Calculated properties

Formula, Case, Theory, Remark, Result
transition state of the gas-phase reaction RuCp2 + SiF(OSiH3)3 → RuCpF + Si(OSiH3)3(cyclo[CHCHCHCHCH]), "singlet path, step 1 of 2; second reactant: a molecular model of a fluoride; surface modeled: silica", ωB97X-D3(BJ), -, magnitude of ν_imag 128 cm⁻¹; Hirshfeld charge of the first reactant fragment 0.41 e
transition state for the abstraction channel leading to MoOCl2 + CH3Cl in the gas-phase reaction of MoOCl3 with CH3, on the triplet potential energy surface, ωB97X-D3(BJ), -, magnitude of ν_imag 485 cm⁻¹; length of the additional Mo-C bond between the two reactants 3.92 angstrom; bond order (Mayer) of the additional Mo···C bonding interaction between the reactants 0.16; Hirshfeld charge of the first reactant fragment -0.10 e; net unpaired spin population on the atoms from the first reactant 1.36
the transition state of the gas-phase ligand exchange IrCl3 + Si2H6 → IrHCl2 + SiH3SiH2Cl, triplet path, ωB97X-D3(BJ), -, magnitude of ν_imag 68 cm⁻¹; length of the additional Ir-Si bond between the two reactants 2.43 angstrom; bond order (Mayer) of the additional Ir···Si bonding interaction between the reactants 0.66; Hirshfeld charge of the first reactant fragment -0.06 e; net unpaired spin population on the atoms from the first reactant 2.02
the transition state of the gas-phase protolysis SiH4 + HCl → SiH3Cl + H2, singlet path, ωB97X-D3(BJ), -, magnitude of ν_imag 947 cm⁻¹; length of the additional Si-H bond between the two reactants 1.81 angstrom; bond order (Mayer) of the additional Si···H bonding interaction between the reactants 0.22; Hirshfeld charge of the first reactant fragment 0.20 e
transition state of the gas-phase ligand exchange Pt(MeCp)(CH3)3 + AlCl3 → Pt(MeCp)(CH3)2Cl + Al(CH3)Cl2, via the spin-singlet route, ωB97X-D3(BJ), -, magnitude of ν_imag 114 cm⁻¹; Hirshfeld charge of the first reactant fragment 0.49 e
transition-state structure for vapor-phase formation of Mo(OSiH2OSiH2OSiH2Cl)Cl4 from MoCl5 and cyclo-(OSiH2OSiH2OSiH2), doublet path; second reactant: a molecular model of a siloxane ring of three Si; surface modeled: silica, ωB97X-D3(BJ), -, magnitude of ν_imag 159 cm⁻¹; Hirshfeld charge of the first reactant fragment 0.06 e; net unpaired spin population on the atoms from the first reactant 0.99
first-order saddle point on the gas-phase potential energy surface for CH3CH2OH + Si(O)(OSiH3)3 → CH2CH2OH + Si(OH)(OSiH3)3, "doublet path; second reactant: a molecular model of a non-bridging oxygen, which is an Si-O radical; surface modeled: silica", ωB97X-D3(BJ), -, magnitude of ν_imag 538 cm⁻¹; Hirshfeld charge of the first reactant fragment 0.23 e; net unpaired spin population on the atoms from the first reactant 0.32
transition state of the gas-phase abstraction Ru(cymene)(chd) + H → Ru(cyclo[CH2CHCHCHCHCH])(cymene) + H2, "doublet path; chd: 1,3-cyclohexadiene, cymene: p-cymene", ωB97X-D3(BJ), -, magnitude of ν_imag 1168 cm⁻¹; Hirshfeld charge of the first reactant fragment 0.05 e; net unpaired spin population on the atoms from the first reactant 0.55
abstraction transition state of MoI4(g) + H(g) → MoI3(g) + HI(g), quartet path, ωB97X-D3(BJ), -, magnitude of ν_imag 127 cm⁻¹; length of the additional Mo-H bond between the two reactants 1.84 angstrom; bond order (Mayer) of the additional Mo···H bonding interaction between the reactants 0.42; Hirshfeld charge of the first reactant fragment -0.02 e; net unpaired spin population on the atoms from the first reactant 2.93
the transition state of the gas-phase oxidative addition MoCp2 + H2O → MoHCp2(OH), singlet path, ωB97X-D3(BJ), -, magnitude of ν_imag 1333 cm⁻¹; Hirshfeld charge of the first reactant fragment 0.16 e
transition state of the gas-phase oxygen transfer MoI4 + N2O → MoOI4 + N2, via the spin-singlet route, ωB97X-D3(BJ), spin-contaminated, magnitude of ν_imag 1657 cm⁻¹; Hirshfeld charge of the first reactant fragment 0.03 e; magnitude of the net spin population on the first reactant's atoms 0.33
first-order saddle point on the gas-phase potential energy surface for NH3 + SiF(OSiH3)3 → HF + Si(NH2)(OSiH3)3, singlet path; second reactant: a molecular model of a fluoride; surface modeled: silica, ωB97X-D3(BJ), -, magnitude of ν_imag 220 cm⁻¹; Hirshfeld charge of the first reactant fragment 0.35 e
transition structure for formation of SiBr3Cl and Al(CH3)2Br via gas-phase ligand exchange of SiBr4 with Al(CH3)2Cl, via the spin-singlet route, ωB97X-D3(BJ), -, magnitude of ν_imag 57 cm⁻¹; Hirshfeld charge of the first reactant fragment -0.03 e
transition structure for formation of TaBr4Cl and SiBrCl3 via gas-phase ligand exchange of TaBr5 with SiCl4, via the spin-singlet route, ωB97X-D3(BJ), -, magnitude of ν_imag 71 cm⁻¹; Hirshfeld charge of the first reactant fragment 0.06 e
first-order saddle point on the gas-phase potential energy surface for H2O + Si(CH3)(OSiH3)3 → CH4 + Si(OH)(OSiH3)3, singlet path; second reactant: a molecular model of a methyl; surface modeled: a low-k organosilicate, ωB97X-D3(BJ), -, magnitude of ν_imag 1227 cm⁻¹; length of the additional H-Si bond between the two reactants 1.80 angstrom; bond order (Mayer) of the additional H···Si bonding interaction between the reactants 0.17; Hirshfeld charge of the first reactant fragment 0.04 e
activated complex of the gas-phase reaction in which Si2H6 silylates Nb(CH3O)5 to yield Nb(CH3O)4(SiH3) and SiH3OCH3, via the spin-singlet route, ωB97X-D3(BJ), -, magnitude of ν_imag 211 cm⁻¹; length of the additional Nb-H bond between the two reactants 2.28 angstrom; bond order (Mayer) of the additional Nb···H bonding interaction between the reactants 0.19; Hirshfeld charge of the first reactant fragment 0.26 e
transition structure for formation of CoH(CO)3 and AlH2(CH2CHCH2) via gas-phase ligand exchange of Co(CH2CHCH2)(CO)3 with AlH3, via the spin-singlet route, ωB97X-D3(BJ), -, magnitude of ν_imag 326 cm⁻¹; length of the additional Co-Al bond between the two reactants 2.55 angstrom; bond order (Mayer) of the additional Co···Al bonding interaction between the reactants 0.29; Hirshfeld charge of the first reactant fragment 0.25 e
the transition state of the gas-phase silylation MoF6 + Si2H6 → Mo(SiH3)F5 + SiH3F, singlet path, ωB97X-D3(BJ), -, magnitude of ν_imag 250 cm⁻¹; length of the additional Mo-Si bond between the two reactants 3.03 angstrom; bond order (Mayer) of the additional Mo···Si bonding interaction between the reactants 0.35; Hirshfeld charge of the first reactant fragment -0.09 e
the transition state of the gas-phase reaction Ru(cymene) + Si(OH)(NH2)3 → RuH(OSi(NH2)3)(cymene), singlet path; second reactant: a molecular model of a silanol on nitride; surface modeled: silicon nitride; cymene: p-cymene, ωB97X-D3(BJ), "another of the model's groups binds in the highest saddle, which may lie too low", magnitude of ν_imag 1105 cm⁻¹; length of the additional Ru-N bond between the two reactants 2.20 angstrom; bond order (Mayer) of the additional Ru···N bonding interaction between the reactants 0.40; Hirshfeld charge of the first reactant fragment 0.06 e
transition state of the gas-phase reaction CoCp(CO) + C6H5OH → CoH(OC6H5)Cp(CO), "singlet path; second reactant: a molecular model of a phenolic hydroxyl; surface modeled: an oxidised carbon mask, or a resist", ωB97X-D3(BJ), -, magnitude of ν_imag 1205 cm⁻¹; Hirshfeld charge of the first reactant fragment 0.15 e
transition structure for formation of NbHF4 and SiH3SiH2F via gas-phase ligand exchange of NbF5 with Si2H6, via the spin-singlet route, ωB97X-D3(BJ), -, magnitude of ν_imag 284 cm⁻¹; length of the additional Nb-Si bond between the two reactants 3.05 angstrom; bond order (Mayer) of the additional Nb···Si bonding interaction between the reactants 0.20; Hirshfeld charge of the first reactant fragment 0.00 e
transition state of the gas-phase reaction Ru(C2H5)Cp(CO)2 + cyclo[NHSiH2NHSiH2] → Ru(NHSiH2NHSiH2CH2CH3)Cp(CO)2, singlet path; second reactant: a molecular model of a silazane ring of two Si; surface modeled: silicon nitride, ωB97X-D3(BJ), -, magnitude of ν_imag 185 cm⁻¹; length of the additional Ru-Si bond between the two reactants 2.94 angstrom; bond order (Mayer) of the additional Ru···Si bonding interaction between the reactants 0.14; Hirshfeld charge of the first reactant fragment 0.27 e
transition state (TS) of the reaction SiCl(CH3)3(g) + Si(OH)(OSiH3)3(g) → Si(CH3)3(OSi(OSiH3)3)(g) + HCl(g), singlet path; second reactant: a molecular model of a lone silanol; surface modeled: silica, ωB97X-D3(BJ), -, magnitude of ν_imag 146 cm⁻¹; Hirshfeld charge of the first reactant fragment -0.15 e
transition state for the gas-phase protolysis reaction WCl5 + HCOOH → W(HCOO)Cl4 + HCl, via the spin-doublet route, ωB97X-D3(BJ), -, magnitude of ν_imag 94 cm⁻¹; Hirshfeld charge of the first reactant fragment -0.03 e; net unpaired spin population on the atoms from the first reactant 1.01